{"formula": "interstitial H near the interface of Al2O3 on cation-terminated In0.5Ga0.5As(001)", "case": "0.1 Å into the amorphous Al2O3 from interface 1, the upper cation-terminated (001) face of In0.5Ga0.5As against Al2O3, bonded to 1 O at charge +1, bonded to 1 O at charge -1", "xc": "HSE", "remark": "one site in one model; the H stays a proton, with its electrons on the stack's own atoms; this method missed its lab check", "effective correlation energy U (negative for negative-U behavior), charge state 0 [eV]": -0.37}
{"formula": "reaction in which H₂O₂ keeps its own O–O bond while splitting the Hf–O bond of Hf(OSiH₃)₂(OH)–OSiH₃ (a cluster model of hafnium silicate) in water", "case": "3 further explicit waters, etchant at 1 mol/L, a path on which the metal first binds the new group", "xc": "ωB97M-V/SMD//B3LYP-D4", "remark": "this method missed its lab check; the metal has fewer neighbors than in many solids, so may react far more easily than its film; the metal may hold too few waters; ωB97M-V's barriers on metals are below measured ones; forms with a further bridge, which can be much lower, were left out", "ΔG‡ at 25 °C (maximum rise in G from the reactants or any prior minimum) [kJ/mol]": 56.1, "decadic logarithm of the Eyring–Polanyi rate per bond in s⁻¹ at 25 °C with etchant at 1 mol dm⁻³": 3.0}
{"formula": "hydroxylated α-cristobalite SiO₂(101) (single silanols, 4.9 OH/nm²)", "case": "reaction O-AlMe(OiPr)* + N2H4 → O-Al(OiPr)(NHNH2)* + CH4 (co-reactant's ligand exchange; following O-H* + AlMe2(OiPr) → O-AlMe(OiPr)* + CH4; the grafted Al is bonded to one O and one OH of the surface), 1.63 nm² cell", "xc": "transition-state theory on HSE06-D3(BJ)//r²SCAN+rVV10 with a ωB97M-V cluster correction", "remark": "r2SCAN+rVV10 missed its lab check on barriers", "log10 of the first-order rate constant in s⁻¹ for barrier crossing from the adsorbed state at 300 °C": -0.8, "log10 of the first-order rate constant in s⁻¹ for barrier crossing from the adsorbed state at 400 °C": 1.2}
{"formula": "Al2O3 on GaN(0001)", "case": "N atom (bonded to 4 Ga at 1.94 to 2.06 Å; 2.3 Å from the defect's centre; 1.4 Å into the GaN from the interface at the Ga face (0001) of GaN) at interstitial H (charge -1; 2.7 Å into the GaN from the interface at the Ga face (0001) of GaN) in a stack", "xc": "HSE06 ΔSCF", "remark": "atoms' shifts narrowly missed their lab check; one small model of the interface; the glass has partly ordered", "N 1s binding energy shift referenced to the average in the interior of defect-free GaN [eV]": -0.50}
{"formula": "hydroxylated m-ZrO₂(001) surface at a bridging OH coverage of 7.5 nm⁻²", "case": "gain peak (mostly the O-H stretch of hydrogen-bonded OH bonded to two Zr; the higher in wavenumber of 2 such) in the infrared difference spectrum (after less before, reacting groups only, field normal to the surface, 20 cm-1 line width) of the step O-H* + SiMe3(NMe2) → O-SiMe3* + HNMe2, 1.1 nm² cell", "xc": "r²SCAN+rVV10", "remark": "not checked against measurements; the product may have lower forms", "increase in infrared intensity per cell (equivalent single line of the same height) [km/mol]": 1.6}
{"formula": "SiH₃CH₃ adsorbed on Si-terminated tetragonal MoSi₂(112) precovered with 1.8 C₆H₆ per nm²", "case": "1.65 nm² cell", "xc": "rev-vdW-DF2", "length of the C–H bond in the adsorbed state [Å]": 1.10, "length of the C–Si bond in the adsorbed state [Å]": 1.88, "max. Si-H bond length (adsorbate) [Å]": 1.50}
{"formula": "a-InZnO (In:Zn = 1:2)", "case": "O atom (bonded to 2 In and 2 Zn; 3.27 Å from the defect) at interstitial H (charge -1; as H on metal; nearest metals Zn at 1.8 Å, In at 2.0 Å, In at 2.1 Å, Zn at 2.9 Å and Zn at 2.9 Å)", "xc": "r²SCAN", "remark": "not checked against measurements; a learned potential made the glass; usually not the lowest form at this charge; includes a lasting rearrangement of the glass; without the cell's charged background, about 0.2 eV higher per unit of positive charge; with the core hole its sign may differ", "initial-state O 1s core-level binding energy shift relative to the O average in the defect-free film [eV]": 0.21, "O 1s binding energy shift without final-state effects, relative to the same atom in the absence of the defect [eV]": -0.22}
{"formula": "HfF₄(100) surface with one added formula unit of HfF₄", "case": "reaction Hf* + 4 F* + 3 Si(CH3)3(OCH3)(g) → HfF(OCH3)3(g) + 3 SiF(CH3)3(g) at the added Hf atom (originally bonded to 6 F), 1.52 nm² cell", "xc": "r²SCAN+rVV10", "remark": "this method missed its lab check on which materials etch", "overall reaction energy per removed atom [eV]": 1.79}